DFT results

At the DFT-HSE06 level, Ta6Sn2As (space group P-62m, #189) shows a volume of 18.3 Å³/atom.
At the DFT-HSE06 level, Ta5Pd (space group C2/m, #12) shows a volume of 17.5 Å³/atom.
At the DFT-HSE06 level, Mg4CdZnS6 (space group P2/m, #10) (at 2 GPa) shows a volume of 17.4 Å³/atom.
At the DFT-PBEsol level, ordered InP0.2Sb0.8 (space group I-4, #82) (at 3 GPa) shows a volume of 30.7 Å³/atom.